DFT results

W (tungsten) (space group Pm3̄n), diffusion of interstitial beryllium by optB86b-vdW on r2SCAN geometries (remark: not checked against measurements) -> highest saddle-point energy along the Be diffusion path relative to bulk Be 3.82 eV
MoSi2 (space group I4/mmm), Rh migration by the interstitial mechanism by PBEsol on r2SCAN geometries (remark: not checked against measurements; may not be converged with the cell's size) -> highest saddle-point energy along the Rh diffusion path relative to bulk Rh 6.86 eV
Ta (tantalum) (space group Im3̄m), diffusion of interstitial iron by DFT (r2SCAN) (remark: not checked against measurements) -> highest saddle-point energy along the Fe diffusion path relative to bulk Fe 3.25 eV
Ti₅Si₃ (pentatitanium trisilicide) (space group P6₃/mcm), diffusion of interstitial chromium by optB86b-vdW on r2SCAN geometries (remark: not checked against measurements) -> highest saddle-point energy along the Cr diffusion path relative to bulk Cr 2.36 eV
Ti (titanium) (space group P6₃/mmc), diffusion of interstitial zinc by RPBE on r2SCAN geometries (remark: not checked against measurements) -> highest saddle-point energy along the Zn diffusion path relative to bulk Zn 2.52 eV, energy cost of the true interstitial over the most stable form, where it replaces a host atom on its site 0.30 eV
Nb (niobium) (space group Im3̄m), diffusion of interstitial palladium by RPBE on r2SCAN geometries (remark: not checked against measurements) -> highest saddle-point energy along the Pd diffusion path relative to bulk Pd 2.68 eV